First-principles data

Formula  Symmetry  Case  Method  Result
Ni5 Pt1  Cmmm, No. 65  uniaxial [001] strain of +2%, laterally clamped  BLYP  density of states within about 0.2 eV of the Fermi level 1.646 states/eV per atom; spin polarisation near the Fermi level -77.65 %; largest spin moment on one atom 0.685 μB
Ga2Al3  Immm  -  DFT (PBEsol)  density of states within about 0.2 eV of the Fermi level 0.388 states/eV per atom
ordered InP<sub>0.75</sub>As<sub>0.25</sub>  R-3m, No. 166  -  DFT (PBE)  density of states within about 0.2 eV of the Fermi level 0.535 states/eV per atom
Al1 Ga1 Mn2 Pb2  P4mm, No. 99  -  SCAN  density of states within about 0.2 eV of the Fermi level 0.439 states/eV per atom; spin polarisation near the Fermi level -34.59 %; largest spin moment on one atom 3.736 μB
Nb1 O4 Ti1  R-3m, No. 166  -  r2SCAN meta-GGA  density of states within about 0.2 eV of the Fermi level 0.601 states/eV per atom; spin polarisation near the Fermi level 99.94 %; largest spin moment on one atom 0.599 μB
Si4 Ta1 Ti1  F222, No. 22  +1.5% [100] uniaxial strain  r2SCAN meta-GGA  density of states within about 0.2 eV of the Fermi level 0.239 states/eV per atom; energy relative to the unstrained cell 3.536 meV/atom; uniaxial stress, positive in tension 5.290 GPa
B1 C1 Mo2  I-4m2, No. 119  (001) in-plane biaxial strain of -2%  DFT (PBEsol)  density of states within about 0.2 eV of the Fermi level 0.516 states/eV per atom; energy relative to the unstrained cell 5.040 meV/atom; mean in-plane stress, positive in tension -0.173 GPa
N3 Ru1 Ta2  P-6, No. 174  fixed Ta<sub>2</sub>NbN<sub>3</sub> cell  DFT (PBEsol)  density of states within about 0.2 eV of the Fermi level 0.676 states/eV per atom
C3 Mo2 Nb2 Ta2  C2/m, No. 12  (001) in-plane biaxial strain of -1.5%  DFT (PBEsol)  density of states within about 0.2 eV of the Fermi level 0.363 states/eV per atom; energy relative to the unstrained cell 11.26 meV/atom; mean in-plane stress, positive in tension -8.957 GPa
Re1 S1 Se1  -  free-standing 2D crystal  r2SCAN meta-GGA  density of states within about 0.2 eV of the Fermi level 1.008 states/eV per atom; mean in-plane Young's modulus of the sheet 40.95 N/m
Mo1 Re1 S3 Se1  P3m1, No. 156  (0001) in-plane biaxial strain of +1.5%  DFT-LDA  density of states within about 0.2 eV of the Fermi level 0.479 states/eV per atom
TiBi2AlO6  R3  -  PW91  density of states within about 0.2 eV of the Fermi level 0.356 states/eV per atom
Lu1 Ru5  P6/mmm, No. 191  -  LDA (VWN)  density of states within about 0.2 eV of the Fermi level 1.915 states/eV per atom; largest spin moment on one atom 0.000 μB
Ti2SSe3  -  sheet  MS2  density of states within about 0.2 eV of the Fermi level 0.195 states/eV per atom
cubic LaCoO<sub>3</sub>  Pm-3m, No. 221  7.5 GPa  WC  density of states within about 0.2 eV of the Fermi level 0.811 states/eV per atom; spin polarisation near the Fermi level -79.65 %
ReRu  P3m1  +3% biaxial strain in the (0001) plane  WC  density of states within about 0.2 eV of the Fermi level 0.764 states/eV per atom